DFT results

cubic SrZrO3, at 6 GPa by GW (G0W0 from PBE) -> theoretical band gap 5.0 eV
anti-Ruddlesden-Popper Ba4Sb2O (space group I4/mmm), [110] axis strained by +3%, remaining dimensions unchanged by PBE+D3(BJ) -> theoretical band gap 1.0 eV